Computed values

| Compound | Case | Functional | Remark | Result |
|---|---|---|---|---|
| Ru(0001) fully covered with fcc-site H | surface Ru atom (bonded to 2 H and 9 Ru; level with the adsorbate-free surface's top heavy atom; one of 3 alike) beside reacted Ti(NMe2)4 (turned into C8H25N4Ti (with H from the slab, with no bond to the surface)), surface coverage 0.99 nm⁻² | r²SCAN ΔSCF on r²SCAN+rVV10 geometries | its lab check passed, but had no case like this; other products may be lower | Ru 3d5/2 BE (vs. EF, one-point calibration to experiment) 279.71 eV; Ru 3d5/2 relative binding energy (substrate line set to zero) -0.28 eV; Ru 3d5/2 BE shift from the substrate line (initial-state part only) -0.22 eV; ΔBE_final(Ru 3d5/2) vs. substrate peak -0.06 eV |
| clean RuAl(110) slab | surface Ru atom (bonded to H, 6 Al and 4 Ru; 0.1 Å above the adsorbate-free surface's top heavy atom; one of 2 alike) beside intact adsorbed GaEt3, surface coverage 1.00 nm⁻² | PBEsol ΔSCF on r²SCAN+rVV10 geometries | its lab check passed, but had no case like this; partly dissociated, with a bond stretched by over 18%; its calibration, in a metal, may not carry over; at best metastable, as a reacted form is lower | Ru 3d5/2 BE (vs. EF, one-point calibration to experiment) 278.60 eV |
| clean (111) surface of platinum | Ru atom (in C5H5Ru; bonded to 5 C, and to 4 Pt of the surface) of the adsorbed product of the step RuCp2 → Ru(C5H5)* + C5H5*, surface coverage 0.94 nm⁻² | RPBE ΔSCF on r²SCAN+rVV10 geometries | its lab check passed, but had no case like this; the program warned about the relaxation's electronic state; its calibration, in a metal, may not carry over; the product may have lower forms; less sure for a transition metal in a compound | Ru 3d5/2 BE (vs. EF, one-point calibration to experiment) 279.67 eV |
| Mo(110) with half a monolayer of O adsorbed at three-fold hollows in a (2×1) pattern | Ru atom (bonded to 6 C, and to 2 O and Mo of the surface) of intact adsorbed (benzene)(1,3-cyclohexadiene)ruthenium, surface coverage 0.89 nm⁻² | RPBE ΔSCF on r²SCAN+rVV10 geometries | its lab check passed, but had no case like this; partly dissociated, with a bond stretched by over 18%; its calibration, in a metal, may not carry over; at best metastable, as a reacted form is lower; less sure for a transition metal in a compound | Ru 3d5/2 BE (vs. EF, one-point calibration to experiment) 279.83 eV |